Calculations on H at a vacancy trap on the Co sublattice of CoSi₂ (space group Fm-3m, cubic) (H next to 2 Si, including the vacancy's formation, H taken from H2 gas, removed Co referred to the pure element) with r2SCAN+rVV10 on rescaled r2SCAN geometries (remark: not checked against measurements) yield a heat of solution without zero-point correction of 2.58 eV and a heat of solution with the ZPE correction calculated in r2SCAN of 2.61 eV.